Simulation summary

- Mg2N2Sr (space group P-3m1, trigonal), +1.6% uniaxial deformation along [11-20], cell otherwise fixed: PET-MAD-S 1.6 (machine-learned potential) strain energy per atom 2.077 meV per atom, uniaxial stress (+ tensile, − compressive) 2.881 GPa
- brucite H2MgO2 (space group P-3m1, trigonal), ε_biax = +1% in the (0001) plane: r2SCAN+rVV10 strain energy per atom 0.819 meV per atom, average in-plane stress (tensile positive) 2.201 GPa